## MnAl (P4/mmm, No. 123)
rVV10 results
density of states within about 0.2 eV of the Fermi energy: 0.553 states/eV per atom
average electron speed at the Fermi level: 4.644 10⁵ m/s
spin polarization ratio near the Fermi energy: -37.58 %
largest local magnetic moment (spin contribution): 2.193 μ_B
expt.: MnAl (τ, P4/mmm): ordered moment = 1.94 μB (for Mn)

## La3NiIn3Ge2 (P-62m, No. 189), (10-10) slab, 12.9 Å thin film
optPBE-vdW results
density of states within about 0.2 eV of the Fermi energy: 0.589 states/eV per atom

## PtPd2Au (C2/m), (11-20) surface, 8.3 Å film
DFT (r2SCAN) results
density of states within about 0.2 eV of the Fermi energy: 1.513 states/eV per atom

## Mg2PtPd3 (Cmmm), (100) surface, 4.0 Å film
hybrid DFT (HSE06) results
remark: doubtful
density of states within about 0.2 eV of the Fermi energy: 0.367 states/eV per atom

## LaCu2 (I41/amd), (100) surface, 11.9 Å film
hybrid DFT (HSE06) results
density of states within about 0.2 eV of the Fermi energy: 0.431 states/eV per atom

## YPdAuIn (F-43m, No. 216), (110) slab, 4.8 Å thin film
DFT (PBEsol) results
remark: doubtful
density of states within about 0.2 eV of the Fermi energy: 0.623 states/eV per atom

## CaPd4Ge2 (P42/mnm, No. 136), (001) slab, 3.9 Å thin film
DFT (PBEsol) results
density of states within about 0.2 eV of the Fermi energy: 0.611 states/eV per atom

## RuCu2Al6 (P-3m1, No. 164), (10-11) slab, 9.9 Å thin film
DFT (LDA) results
density of states within about 0.2 eV of the Fermi energy: 0.497 states/eV per atom